Simulation summary

Crystal  Space group  Case  Theory  Remark  Result
Cu3MnSe2S2  Cmm2  -  BEEF-vdW  -  density of states N(E) averaged over approximately EF ± 0.2 eV 0.335 states/eV per atom; spin polarization near the Fermi level 98.58 %; maximum local spin moment 2.280 μ_B
diindium selenide (In2Se)  Fmm2  at 6 GPa  PBEsol  -  density of states N(E) averaged over approximately EF ± 0.2 eV 0.294 states/eV per atom; mean Fermi speed 10.92 10⁵ m/s
Nb5WCo4  P4/mmm  -  r2SCAN  -  density of states N(E) averaged over approximately EF ± 0.2 eV 1.044 states/eV per atom
Mn2CuCoSe4  P-42m  -  PBEsol  doubtful  density of states N(E) averaged over approximately EF ± 0.2 eV 0.576 states/eV per atom; spin polarization near the Fermi level 85.18 %; maximum local spin moment 3.452 μ_B